crystal & case & method & remark & result \\
\hline
an O vacancy in amorphous In2O3 & 180-atom sample no. 1, Fermi level at the conduction band minimum, against ½O2 & HSE06 (relaxed in HSE06) & a learned potential made the glass; not checked against measurements & defect formation energy at the lowest-energy site, q = +2 1.08 eV; defect formation energy at the lowest-energy site, q = 0 2.27 eV \\
OH-terminated amorphous HfO$_2$ (6.7 OH nm⁻²) & reaction O-H* + MoCl5 → O-MoCl4* + HCl at a full inhibitor layer of butylphosphonic acid (bound by BuPO3H2 + OH* → PC4H10O3* + H2O; 3.3 per nm²), lateral cell area: 1.19 nm² & HSE06-D3(BJ)//r²SCAN+rVV10 & not checked against measurements; a higher saddle may lie on the way; an unconfirmed saddle; one patch of a glass that a learned potential made & transition-state energy relative to the separated reactants -0.03 eV; energy barrier with respect to the adsorbed state 0.68 eV; transition-state energy difference between the inhibited and uninhibited surfaces (inhibited − uninhibited, each at its best site) 2.33 eV \\